AlBP2 [P-4m2, tetragonal] by PET-OMAD-S (machine-learned potential) → arithmetic mean of the Voigt and Reuss shear moduli 60.91 GPa, Young's modulus (Voigt–Reuss–Hill average) 154.6 GPa, highest zone-center phonon frequency of the computed cell 657.1 1/cm, Poisson's ratio (Hill) 0.269, longitudinal wave speed c_L in a polycrystal 8.537 km/s, transverse sound velocity v_t of the polycrystalline aggregate 4.802 km/s